Ag$_3$PS$_4$ (Pmn2$_1$), $\mathrm{Sn_{Ag}}$ defect (site 1 of 2), 1 in 12 / DFT (r2SCAN) / substitution energy 1.0 eV
TaHf$_2$S$_4$Se$_2$ (P$\bar{3}$m1), $\mathrm{Sb_{S}}$ defect (site 2 of 2), 1 in 16 / DFT (r2SCAN) (remark: doubtful: it includes the strain energy of another functional's geometry) / substitution energy 3.3 eV
Al$_3$InAs$_3$Sb (Pm), $\mathrm{Be_{Al}}$ defect (next to 4 As), 1 in 12 / optPBE-vdW (remark: doubtful: it includes the strain energy of another functional's geometry) / substitution energy 1.1 eV
CaGe2O5 (P-1), Si substituting for O (site 1 of 5), 1 in 20 / r2SCAN+D3(BJ) / substitution energy 6.0 eV
GaIn$_3$Se$_4$ (P$\bar{1}$), $\mathrm{Si_{In}}$ defect (site 3 of 3), 1 in 12 / r2SCAN+D3(BJ) (remark: doubtful: it includes the strain energy of another functional's geometry) / substitution energy 1.9 eV
Cr (Im$\bar{3}$m), substitutional vanadium atom, 1 in 32 / DFT (r2SCAN) / substitution energy -0.4 eV
MnFeCo2Ni4 (P-4m2), Li substituting for Mn, 1 in 4 / DFT (r2SCAN) / substitution energy 1.0 eV
Mg5Ag4Cu (P4/mmm), In substituting for Ag (8-fold site), 1 in 16 / AM05 (remark: doubtful: it includes the strain energy of another functional's geometry) / substitution energy 0.4 eV
Hf4ZnN2S (P-6m2), O substituting for N, 1 in 8 / MACE-MPA-0 (machine-learned potential) / substitution energy -1.1 eV
LiLuC2O6 (R-3), Pb substituting for Lu, 1 in 4 / optB88-vdW (remark: doubtful: it includes the strain energy of another functional's geometry) / substitution energy 7.6 eV
Zn$_2$AgMg (I4/mmm), $\mathrm{Al_{Zn}}$ defect, 1 in 16 / DFT (PBEsol) / substitution energy 0.2 eV
B2 RuV (Pm$\bar{3}$m), $\mathrm{Au_{V}}$ defect, 1 in 16 / DFT (PBEsol) / substitution energy 0.5 eV
gamma-Nb$_4$N$_3$, $\mathrm{Al_{Nb}}$ defect (5-fold site), 1 in 20 / DFT (PBEsol) / substitution energy 0.9 eV
Co2Zr3Si4 (C2/m), Hf substituting for Zr (13-fold site), 1 in 9 / DFT (r2SCAN) / substitution energy 0.1 eV
InLa$_3$Mg$_2$ (C2/m), $\mathrm{Sn_{In}}$ defect, 1 in 4 / r2SCAN+SOC (remark: doubtful: it includes the strain energy of another functional's geometry) / substitution energy -0.5 eV
Al$_2$GaCo$_3$ (P4/mmm), $\mathrm{Cu_{Ga}}$ defect, 1 in 4 / DFT (r2SCAN) / substitution energy 0.9 eV
InPd$_3$ (Pm$\bar{3}$m), $\mathrm{Sc_{Pd}}$ defect, 1 in 24 / hybrid DFT (HSE06) / substitution energy -2.6 eV
W$_3$NbSe$_6$Te$_2$ (P3m1), $\mathrm{As_{Te}}$ defect (site 1 of 2), 1 in 6 / vdW-DF2 (remark: doubtful: it includes the strain energy of another functional's geometry) / substitution energy 0.4 eV
L12 Rh$_3$Ta, vanadium atom occupying a Ta lattice site, 1 in 8 / DFT (r2SCAN) / substitution energy 1.0 eV
D022 NbPd3 (I4/mmm), Ca substituting for Nb, 1 in 9 / hybrid DFT (HSE06) / substitution energy -0.2 eV
Sr$_4$N$_2$HBr (R$\bar{3}$m), $\mathrm{O_{N}}$ defect, 1 in 8 / r2SCAN+D4 (remark: doubtful: it includes the strain energy of another functional's geometry) / substitution energy -2.8 eV
Sn$_7$Ge$_2$Si$_5$ (Imm2), $\mathrm{As_{Sn}}$ defect (site 6 of 7), 1 in 14 / DFT (LDA) (remark: doubtful: it includes the strain energy of another functional's geometry) / substitution energy 0.2 eV
Zn$_7$MgO$_8$ (R3m), $\mathrm{Co_{Zn}}$ defect (site 4 of 7), 1 in 21 / DFT (PBEsol) / substitution energy 1.9 eV
Bi$_3$AuCa$_4$ (P4/mmm), $\mathrm{Hg_{Au}}$ defect, 1 in 4 / DFT (r2SCAN) / substitution energy 0.4 eV